Calculations on holes in the valence band of BaSr3Zr4O12 [Pm] with HSE06 + SOC yield a Seebeck coefficient (1e+18 cm⁻³ doping, 900 K) of 873 μV/K, a Seebeck coefficient (1e+19 cm⁻³ doping, 900 K) of 675 μV/K, a Seebeck coefficient (1e+20 cm⁻³ doping, 900 K) of 476 μV/K and a Seebeck coefficient (1e+21 cm⁻³ doping, 900 K) of 279 μV/K.